When interstitial O at the asymmetric 70° grain boundary (10 -6 -4 1)/(8 -6 -2 -9) in hcp Ru (site ranked 71 of 137 from the most stable by a learned potential, 0.99 solute atoms per nm²) is calculated with DFT-r2SCAN, the smallest distance between an oxygen atom and any ruthenium atom is 2.05 Å, the QTAIM (Bader) atomic charge of the O solute is -0.98 e and the atomic volume of the O solute (Voronoi) is 10.9 Å^3.